Simulation summary

r2SCAN+U run on tetragonal Sr4MnF10 in I4/m finished: conduction-band density-of-states effective mass = 0.35 m_0, conduction band effective density of states Nc at 300 K = 5.2e+18 per cm³, energy separation to the next conduction band of the same spin = 1.90 eV, separation between the spin-up and spin-down conduction band minima = 0.42 eV, hole mass = 16 m_0, effective hole mass for density of states calculations = 12 m_0
r2SCAN run on Ti5MoCo4 in P4/mmm finished: G = 67.4 GPa, elastic modulus (E) = 178 GPa, ν = 0.32, ρ = 6.85 g/cm³, bulk modulus under hydrostatic loading = 162 GPa, AU = 0.12
r2SCAN run on monoclinic Ni8Pt2Ge in C2/m finished: platinum site moment = 0.28 μB
r2SCAN run on orthorhombic VW4Mo3 in Immm finished: interband imaginary permittivity ε″ at 3 eV = 24, interband imaginary permittivity ε″ at 5 eV = 24
r2SCAN run on tetragonal Ag8Ge in I4/mmm finished: number of 4d electrons per silver atom in filled states = 9.9, Ag 4d-band center vs. EF (occupied states) = -4.83 eV, number of 4s electrons per germanium atom in filled states = 1.8, Ge 4s-band center vs. EF (occupied states) = -8.26 eV, number of 4p electrons per germanium atom in filled states = 3.2, Ge 4p-band center vs. EF (occupied states) = -3.30 eV
r2SCAN run on monoclinic Tl2Cu2SeS3 in C2 finished: ε1 at 633 nm = 3.2, ε2 at 633 nm = 8.6
r2SCAN run on rhombohedral HgMnS2 in R-3m finished: Mn spin moment magnitude (with SOC) = 3.10 μB
r2SCAN run on tetragonal Ta2RuSi2 in P4/mbm finished: solar absorptivity of the opaque material = 48 %, light transmittance τv of a 10 nm layer = 18 %, hyperbolic bandwidth = 0.00 eV, ⟨ε2^inter⟩ (800–2500 nm) = 25
r2SCAN run on rhombohedral Sc3Ni2 in R-3 finished: EFG tensor eigenvalue Vzz for Ni = -5.43 ×10²¹ V/m², Ni quadrupolar asymmetry parameter ηQ = 0.40, magnitude of CQ(Ni) = 21.3 MHz, highest pure quadrupole resonance frequency of nickel = 10.9 MHz
HSE06 run on cubic RhSbTe in P213 finished: calculated band-gap energy = 0.75 eV
r2SCAN+U+rVV10 run on monoclinic SrPb2CrCl8 in P2/m finished: mean Sr Bader volume = 19.6 Å3, mean Pb Bader volume = 24.1 Å3, mean Cr Bader volume = 11.8 Å3, mean Cl Bader volume = 33.2 Å3
r2SCAN+U run on cubic LuNi7O12 in Im-3 finished: bare plasma frequency ωpl = 2.61 eV, rms electron group velocity at EF = 3.93 ×10⁵ m/s, ρ0 × λ = 31.1 ×10⁻¹⁶ Ω m², degree of spin polarization of the current = 100 %
r2SCAN+rVV10 run on monoclinic Rb2CeSe3 in C2/m finished: cell volume per atom = 33.5 Å³ per atom
r2SCAN+rVV10 run on monoclinic ScIn2Br5 in C2/c finished: energy above the convex hull = 15 meV per atom, E_coh per atom = 3.45 eV/atom, ρ = 4.59 g/cm³
r2SCAN run on LaZnSbO in R-3m finished: energy above the convex hull = 79 meV per atom, E_coh per atom = 4.56 eV/atom, ρ = 6.42 g/cm³, formation energy per atom including spin-orbit coupling = -1.867 eV/atom
HSE06 run on orthorhombic PbNiPdO4 in Imma finished: largest magnitude of the magnetisation integrated over one Ni-centred atomic sphere = 1.72 μB